Simulation summary

cubic Mo (molybdenum) (Im$\bar{3}$m), complex of substitutional Si_Mo with off-centre F_Mo, 108-site supercell, 2.65 Å apart, on lattice sites 2.73 Å apart, sharing no host neighbours, F beside 4 Mo by PBEsol on rescaled r2SCAN geometries (remark: the same calculation in r2SCAN missed its lab check on indium's pairs in Cu and Ag; may include binding to the vacancy beside F) → binding energy (positive for attraction) 0.328 eV
hexagonal Ru (ruthenium) (P6$_3$/mmc), Mn_Ru-C_i pair, 96-site supercell, 3.34 Å apart, sharing 3 host neighbours, C beside 6 Ru by RPBE on rescaled r2SCAN geometries (remark: not checked against measurements; the functionals find different magnetic states) → binding energy (positive for attraction) 0.079 eV